First-principles data

- Sn$_{3}$P$_{4}$O$_{14}$ (P2$_{1}$/c, No. 14): r²SCAN mean Bader charge (Sn) 1.96 e, mean Bader charge (P) 3.87 e, mean Bader charge (O) -1.53 e